Simulation summary

SiH(CH3)3 + CH3SH → SiH(CH3)2(SCH3) + CH4 (gas-phase protonolysis)
functional: r2SCAN-D4//ωB97X-D3(BJ)
remark: the same calculation in ωB97M-V missed its lab check on activation energies
activation enthalpy ΔH‡ at 298 K for the singlet pathway from isolated reactants: 193.5 kJ/mol

Ge(100)-(2×1), with one OH and one H on each dimer, and every OH on the same side of the row, after replacing 0.8 OH per nm² by Cl, 1.28 nm² cell
functional: r2SCAN+rVV10
q_Cl from Bader charge analysis, averaged over added Cl with 1 Ge in the first coordination shell: -0.57 e
average Cl–Ge bond length of added Cl bonded to 1 Ge: 2.202 Å

ZnF2(101), reaction Zn(acac)* + F* + Sn(acac)2(g) → Zn(acac)2* + SnF(acac)(g) at a top Zn atom (originally bonded to 5 F), 1.32 nm² cell
functional: ωB97M-V//r2SCAN+rVV10
remark: not checked against measurements; a state may be metastable
reaction energy for uptake of the ligand: -0.44 eV

gas-phase proton-transfer ligand exchange between SnCl2 and (CH3)3CNH2 forming Sn((CH3)3CNH)Cl + HCl
functional: ωB97X-D3(BJ)
298 K reaction entropy at 1 bar: -30.2 J/(mol K)
zero-point energy difference (products minus reactants): -12.3 kJ/mol

Si substituting for Al at the metastable form of the coincidence interface of Al-terminated θ-CuAl2(001) with N-terminated WC-type TaN(0001), substituting on the most open Al site, one solute atom per 1.08 nm², matched at 3:15 surface cells, rotated by 15°, TaN strained by 0.1% and -3.7%
functional: r2SCAN meta-GGA
remark: not checked against measurements; an idealized interface, with no sites tried inside the TaN; the clean interface may be only metastable; a lower structure may exist
energy change on moving the solute from a substitutional site in bulk CuAl2 to the segregation site: 0.01 eV

YF3 (010), reaction Y(CO)* + 3 F* → Y vacancy + YF3(CO)(g) at a top Y atom (originally bonded to 8 F), periodic surface cell, 1.66 nm² in area
functional: RPBE//r2SCAN+rVV10
remark: not checked against measurements
energy to desorb the etch product: 3.14 eV

ZB GaN containing 8.33% beryllium and 8.33% tin (cation basis), unstressed, disorder represented by a single Ga40Be4Sn4N48 quasirandom cell
functional: r2SCAN meta-GGA
remark: not checked against measurements
a-axis lattice parameter: 4.496 Å

Al_5/TiO2(110) (rutile, clean surface), best structure from the search, no reaction with the substrate
functional: r2SCAN+rVV10
remark: this method missed its lab check; an atom lies within the surface; the lowest form lies wholly beneath the top layer; depends on the slab's thickness
per-atom energy with the bulk metal as zero: -0.87 eV
E_b = (E_slab + n E_atom − E_cluster/slab)/n: 4.61 eV
energy to split into supported clusters of 3 and 2 atoms: -1.28 eV

H interstitial in an amorphous In-Mg mixed oxide (In:Mg = 5:1 by moles of metal), N = 145 atoms, sample 5, E_F − E_CBM = 0, with respect to ½H2
functional: HSE06 (relaxed in HSE06)
remark: a learned potential made the glass; the activation energy is too high, to judge by measurements on In-Ga-Zn oxides
combined formation (lowest) and long-range migration energy, E_f + E_b, in the +1 charge state: -0.44 eV

hydroxylated α-Al2O3(0001) surface with 15.3 bridging OH groups per nm², ordered monolayer of the aminosilane C15H33NSi (O-H* + R-SiMe2(NMe2) → O-SiMe2R* + HNMe2, R = undec-10-enyl), Γ = 2.56 molecules nm⁻², 2/cell
functional: BEEF-vdW on rev-vdW-DF2 geometries
remark: this kind of calculation missed its lab check; such changes were mostly too negative
change in work function after coating, taken as the vacuum-level step with band bending neglected: 0.46 eV

cubic Al3Sc (space group Pm-3m, cubic), fluorine atoms inserted at random interstitial positions, c = 2.9/100 per lattice site
functional: DFT (PBEsol)
remark: the interstitials may not be on their most stable site
rms displacement u_rms of atoms from their lattice sites: 0.10 Å
maximum principal strain of any cell against the equal-volume ideal crystal, uncertainty up to 2 percentage points: 0.2 %
average CN (interstitial–Al): 2

m-HfO2, silicon dopant on a hafnium site paired with a sulfur dopant on an oxygen site, defect charge 0, O site with CN = 4, host d(O–Hf) = 2.14–2.25 Å
functional: r2SCAN meta-GGA
Bader effective charge of an individual Hf atom at a distance of 3.2 Å from the defect center: 2.59 e
Bader effective charge of an individual O atom at a distance of 3.3 Å from the defect center: -1.29 e
Bader effective charge of an individual Hf atom at a distance of 3.5 Å from the defect center: 2.59 e
Bader effective charge of an individual Hf atom at a distance of 3.6 Å from the defect center: 2.66 e
Bader effective charge of an individual Hf atom at a distance of 3.7 Å from the defect center: 2.63 e
mean QTAIM charge q(O) of 2 atoms 3.8 Å from the centre of the defect: -1.33 e

monoclinic Cu6Sn5 (space group C2/c, monoclinic), η′-phase structure, axes b < c < a, β = 98°, in shear on (110) along [1-10], other stresses relaxed
functional: r2SCAN meta-GGA
remark: not checked against measurements; earlier instabilities weren't tested
shear strain (engineering) at peak stress: 17.5 %

cubic AlP, strontium dopant on an aluminum site
functional: DD-RSH-CAM
remark: this method missed its lab check
(0/-) CTL above the VBM: 1.12 eV
(0/-) CTL below the CBM: 1.37 eV

activated complex through which InF3 and SiCl(CH3)3 exchange ligands in the gas phase to form InClF2 and SiF(CH3)3, singlet-state reaction
functional: ωB97X-D3(BJ)
magnitude of the imaginary wavenumber: 163 cm⁻¹
net Hirshfeld charge on the first reactant moiety: -0.14 e

argutite (GeO2), silicon dopant on a germanium site paired with an arsenic dopant on a germanium site, charge +1, atom: Si with 6 O at 1.79 to 1.93 Å, part of the defect
functional: r2SCAN meta-GGA
Si Bader charge q (ground state): 3.25 e

H interstitial in an amorphous Sn-Zn mixed oxide (Sn:Zn = 2:1 by moles of metal), 4-site average, local environment 1 Sn + 1 Zn
functional: HSE06 hybrid DFT
remark: a learned potential made the glass; probably too shallow; leaves out levels buried in the valence band
occupied Kohn-Sham level of H relative to the CBM, charge state -1: -1.78 eV

Ta(NH2)I4 + NH3 → Ta(NH2)2I3 + HI (gas-phase protonolysis)
functional: ωB97X-D3(BJ)
Ta-N distance (new bond, first product): 1.97 Å
Ta–N Mayer bond order in the first product (new bond): 1.28
charge on Ta in the first product from Hirshfeld population analysis: 0.54 e
d(H–I) of the new bond in the second product: 1.61 Å
Mayer bond order of the second product's new hydrogen–iodine bond: 0.99

wurtzite GaN (space group P63mc, hexagonal), interstitial nitrogen paired with a boron dopant on a gallium site, charge +1, Cs symmetry, local vibrational mode: the 3rd highest of 8
functional: HSE06 at r2SCAN's lattice
wave number within the harmonic approximation: 811 cm⁻¹

near-surface outward diffusion of atomic H in the Si-terminated PtSi(011) slab, axes b < a < c, the most weakly bound atom of an adsorbed layer of 10.1 H atoms/nm² (8 per cell), with the others left on the surface, from its most stable site up to 2.37 Å deep to that on the surface, no tunneling
functional: RPBE + harmonic transition-state theory on rescaled rev-vdW-DF2 geometries and vibrations
remark: not checked against measurements
log10 of the rate coefficient in 1/s at 200 °C: 9.8
log10 of the rate coefficient in 1/s at 300 °C: 10.4
log10 of the rate coefficient in 1/s at 400 °C: 10.7

gaseous GaMe2(NH3), name: amminedimethylgallium
functional: binary-encounter-Bethe (BEB) theory on G0W0 levels//ωB97X-D3(BJ)
remark: not checked against measurements
total ionisation cross section σ_ion for 8 eV electrons: 0.495 Å²
total ionisation cross section σ_ion for 10 eV electrons: 1.08 Å²
total ionisation cross section σ_ion for 12 eV electrons: 1.83 Å²
total ionisation cross section σ_ion for 15 eV electrons: 3.46 Å²
total ionisation cross section σ_ion for 20 eV electrons: 6.43 Å²
total ionisation cross section σ_ion for 30 eV electrons: 10.5 Å²

monoclinic ZrO2 (space group P21/c), Nb on Zr's site, net spin 0 μB at charge +1 and 1 μB at charge 0
functional: r2SCAN meta-GGA
remark: this method missed its lab check
(+/0) CTL above the VBM: 3.22 eV
(+/0) CTL below the CBM: 0.93 eV

Mo(110), with half a layer of O in threefold hollows (2×1), Cl atom (bonded to Hf, and to 2 Mo of the surface) of intact adsorbed HfCp2Cl2, coverage 0.89 per nm²
functional: RPBE ΔSCF on r2SCAN+rVV10 geometries
remark: not checked against measurements
core-level Cl 2p3/2 binding-energy shift (relative to Cl bonded to Hf in gaseous HfCp2Cl2, after adding the adsorbate-free surface's work function): -0.27 eV

distorted cubic TaN(100) without adsorbates, C atom (bonded to 3 H and C; one of 3 alike) of intact adsorbed GaEt3, coverage = 0.65/nm2
functional: r2SCAN ΔSCF on r2SCAN+rVV10 geometries
remark: its lab check passed, but had no case like this; the thin slab distorts; the surface is metastable, as it has a lower form; the slab is probably too thin, so it may be 0.4 eV off
E_B(C 1s) (E_F = 0, calibrated to one experimental line): 285.50 eV